Calculated properties

At the PBEsol on HSE06 geometries level, the v_N–v_Ga complex in wurtzite GaN (charge +2, spin 1, about Cs symmetry, nucleus: Ga with 4 N at 1.89 to 1.98 Å, 3.29 Å from the atom with the most spin, mean of 2 alike) shows a nuclear quadrupole coupling constant (NQCC) of gallium-69 of -17.5 MHz and an atomic spin population (Voronoi partitioning) of 0.001 electrons.